{"formula": "Ni2TaAl", "sg": "Fm-3m", "case": "(110) surface", "xc": "DFT-r2SCAN", "NH3 adsorption energy ΔE_ads in the molecular state from r2SCAN [eV]": -1.48}
{"formula": "AgAlCd2Te4", "sg": "I-42m", "xc": "r2SCAN+rVV10", "volume [Å³/atom]": 32.4}
{"formula": "ErPdTl", "sg": "P-62m", "xc": "DFT-r2SCAN", "ΔH_f [eV per atom]": -0.73}
{"formula": "YTe3", "sg": "Cmcm", "xc": "r2SCAN+rVV10", "bulk modulus [GPa]": 46}
{"formula": "CoFeLa2O8Sr2", "sg": "Amm2", "xc": "DFT-r2SCAN", "elastic shear modulus [GPa]": 82, "Young's modulus [GPa]": 208}
{"formula": "Rb2Mo(O2)4", "sg": "P21/c", "xc": "DFT-HSE06", "calculated minimum direct energy gap [eV]": 3.32}
{"formula": "Co2SiZn", "sg": "Fm-3m", "xc": "r2SCAN, from the Fermi surface", "average plasma frequency ω_p [eV]": 4.77}
{"formula": "TiPt7", "sg": "I4/mmm", "xc": "DFT-r2SCAN", "crystal density [g/cm³]": 19.32, "formation energy with respect to competing phases [meV atom⁻¹]": 26, "cohesive energy (E_coh) [eV per atom]": 6.06, "DOS at E_F [per eV per atom]": 0.86}
{"formula": "Ba3OSi", "sg": "Pnma", "xc": "r2SCAN+rVV10", "ΔH_f [eV per atom]": -1.45}
{"formula": "Sc3Mn4Al4", "sg": "Immm", "case": "elements: metals", "xc": "DFT-r2SCAN", "minimum swap energy ΔE_swap over pairs of unlike atoms [eV]": 0.30}
{"formula": "K2NiO2", "sg": "I4/mmm", "xc": "r2SCAN+U", "energy to create one oxygen vacancy on a crystal facet [eV]": 4.49}
{"formula": "P4SiSnZn2", "sg": "I-4", "xc": "the study of doping limits (r2SCAN+rVV10, against HSE06's band edges)", "n-type doping limit below the CBM [eV]": 0.36, "Fermi-level limit for hole doping, measured upward from the top of the valence band [eV]": 0.05, "max(n-type doping limit below CBM, p-type doping limit above VBM) [eV]": 0.36}
{"formula": "BaN8Nb4Sr", "sg": "P-31m", "case": "ion: Cu, by: interstitial, directions: 1", "xc": "a search for hops corrected in HSE06 (with a learned potential, which alone relaxed some or all structures)", "E_m (Cu_i, lowest-barrier path, HSE06) [eV]": 0.754}
{"formula": "GaN4Zr6", "sg": "Cmcm", "case": "face: (0 0 1), rich: N", "xc": "DFT-r2SCAN", "(001) surface energy γ for the lowest-energy termination at the nitrogen-rich limit [J m-2]": 1.80, "WF of the (001) termination with the lowest surface energy at the N-rich chemical potential limit [eV]": 3.87}
{"formula": "Cr7Nd8O24Rh", "sg": "P-1", "xc": "r2SCAN+U", "bulk modulus [GPa]": 194}
{"formula": "GeYZn", "sg": "P63/mmc", "xc": "revTPSS", "crystal density [g/cm³]": 6.41, "DOS at E_F [per eV per atom]": 0.20}